{"compound": "trirutile-type magnesium tantalate (0 0 1) surface", "system": "4.6 Å film", "method": "MACE-MPA-0 (machine-learned potential)", "γ_surf [J/m^2]": 2.32}
{"compound": "ordered GaP0.5As0.5", "space_group": "P2, no. 3", "system": "neutral As-on-P antisite defect (site 2 of 2), 32-atom cell, from the pure elements", "method": "SevenNet-l3i5 (machine-learned potential)", "ΔEf [eV]": 0.14}
{"compound": "PbSiC2", "space_group": "P63mc", "system": "(11-20) surface, 8.5 Å film", "method": "PBE", "γ_surf [J/m^2]": 0.99}
{"compound": "InGaAl2N4 (indium gallium aluminum nitride)", "space_group": "I-4, no. 82", "system": "neutral In-on-Ga antisite defect, 40-atom cell, from the pure elements", "method": "r2SCAN", "ΔEf [eV]": 1.21}
{"compound": "zabuyelite (lithium carbonate)", "system": "(0 0 1)-oriented surface, 11.5 Å film", "method": "PBE", "E_vac − E_VBM [eV]": 6.04}
{"compound": "CoPt2Cu", "space_group": "Pmmm", "system": "(110) surface, 8.6 Å film", "method": "revPBE", "remark": "doubtful: it includes the strain energy of another functional's geometry", "γ_surf [J/m^2]": 1.33}
{"compound": "Tl", "space_group": "Im-3m", "system": "(111) surface, 5.7 Å film", "method": "RPBE", "remark": "doubtful", "near-Fermi-level density of states (DOS, window half-width ≈ 0.2 eV) [states/eV per atom]": 0.571}
{"compound": "ZrSnSe4 (zirconium tin selenide)", "space_group": "P2/m, no. 10", "system": "sheet, 1 layer", "method": "LDA", "remark": "doubtful: it includes the strain energy of another functional's geometry", "E_f [eV per atom]": -0.72}
{"compound": "cesium telluride (Cs2Te)", "space_group": "Pnma, no. 62", "system": "(0 1 0)-oriented surface, 8.6 Å film", "method": "PBEsol", "E_vac − E_VBM [eV]": 3.15, "experimental value": "Cs2Te (Pnma): ionisation energy 3.5 eV (photoemission threshold)"}
{"compound": "nickeline (nickel arsenide)", "space_group": "P63/mmc, no. 194", "system": "(11-20)-oriented surface, 3.6 Å film", "method": "PBEsol", "γ_surf [J/m^2]": 0.83}
{"compound": "4H-Cu", "space_group": "P63/mmc", "system": "(0001) surface, 10.5 Å film", "method": "PBE+D4", "E_vac − EF [eV]": 4.73, "experimental value": "Cu (Fm-3m): work function 4.48 eV (clean surface)"}
{"compound": "TaVC2", "space_group": "R-3m", "system": "Zr substituting for Ta, 1 in 7", "method": "PBEsol", "a [Å]": 3.058, "c-axis lattice parameter [Å]": 14.80, "⟨dNN⟩ (dopant site, 6-fold coordination) [Å]": 2.237, "volumetric strain based on volume per atom [%]": 1.001}
{"compound": "Sc2Al intermetallic", "space_group": "P63/mmc, no. 194", "system": "(10-10)-oriented surface, 12.6 Å film", "method": "PBEsol", "E_vac − EF [eV]": 3.70}
{"compound": "CaZnO2 (calcium zinc oxide)", "space_group": "P-4m2, no. 115", "system": "Ga replacing Zn, 1 in 8", "method": "PBEsol", "⟨dNN⟩ (dopant site, 4-fold coordination) [Å]": 1.906, "volumetric strain based on volume per atom [%]": 10.41}
{"compound": "Hf5CN4", "space_group": "Immm, no. 71", "method": "PW91", "near-Fermi-level density of states (DOS, window half-width ≈ 0.4 eV) [states/eV per atom]": 0.267}
{"compound": "La4HfZr3O14 (lanthanum hafnium zirconium oxide)", "space_group": "R-3m, no. 166", "method": "PBE", "polycrystalline longitudinal sound velocity [km s⁻¹]": 6.494, "polycrystalline transverse sound velocity [km s⁻¹]": 3.625, "elastic Debye temperature θD [K]": 492.5}
{"compound": "TlAlPt4P3I3", "space_group": "P3m1, no. 156", "method": "PET-OMAD-S (machine-learned potential)", "bulk elastic modulus [GPa]": 60}
{"compound": "MoCu2Rh intermetallic", "space_group": "P-6m2, no. 187", "system": "Mn replacing Mo, 25% Mn", "method": "PBE", "near-Fermi-level density of states (DOS, window half-width ≈ 0.4 eV) [states/eV per atom]": 0.865}
{"compound": "L10 PtNi (1 0 1) surface", "space_group": "P4/mmm, no. 123", "system": "17.4 Å film", "method": "PW91", "remark": "doubtful: it includes the strain energy of another functional's geometry", "γ_surf [J/m^2]": 1.66}
{"compound": "Cd2ZnS2Se", "space_group": "Imm2", "system": "(100) surface, 8.1 Å film", "method": "PBEsol", "E_vac − E_VBM [eV]": 5.92}
{"compound": "CuSc2GeN4 (11-20) surface", "space_group": "P-6m2, no. 187", "system": "8.5 Å film", "method": "PBEsol", "average nearest-neighbour interatomic distance [Å]": 1.916, "film thickness t from the outermost nuclear positions [Å]": 7.695, "minimum atomic pair distance r_min [Å]": 1.752}
{"compound": "ordered AlP0.8As0.2 (1 0 0) surface", "space_group": "I-4, no. 82", "system": "4.4 Å film", "method": "HSE06", "calculated lowest direct bandgap [eV]": 1.602}
{"compound": "Al2NP", "space_group": "P3m1", "system": "Cd substituting for Al (4-fold site), 25% Cd", "method": "PBE", "a [Å]": 3.379, "c-axis lattice parameter [Å]": 6.354, "mean nearest-neighbor distance dNN of the dopant site [Å]": 2.247, "volumetric strain based on volume per atom [%]": 2.873}
{"compound": "MoW3Ge3Si5", "space_group": "Cm, no. 8", "system": "Zn replacing Ge (next to 1 Ge, 4 Si and 5 W), 16.7% Zn", "method": "PBEsol", "near-Fermi-level density of states (DOS, window half-width ≈ 0.4 eV) [states/eV per atom]": 0.266}